zinc-blende ZnO, at p = 5 GPa
functional: RPBE
reciprocal of the direction-averaged inverse hole effective mass: 0.382 mₑ
measured: ZnO (P63mc) at ambient pressure: hole mass 0.59 m_e (overall value)

NaCl-type NaI
functional: r²SCAN
reciprocal of the direction-averaged inverse hole effective mass: 0.830 mₑ